{"compound": "sequential thermal exposure of Ni/Si-terminated NiSi(010) (axes b < a < c) to Ni(CO)4, then SiHCl3, then H2 for NiSi ALD", "system": "doses: 10 Pa for 2 s then 100 Pa for 10 s then 100 Pa for 10 s, with 5 s purges", "method": "a mean-field microkinetic model on r2SCAN+rVV10//rev-vdW-DF2 (worse than guessing on published processes)", "remark": "this model missed its lab check; growth from the precursor alone may be false; the model has no sink for the precursor's carbon, so any that stays limits growth; saturation is unsure, as dense layers rebuild the surface; unlimited, CVD-like growth from an endless supply of gas, off the film's composition, with solid NiCl2 favoured", "net Ni gain per ALD cycle at a substrate temperature of 100 °C [atoms/nm²]": 5.7, "net Si gain per ALD cycle at a substrate temperature of 100 °C [atoms/nm²]": 0.00}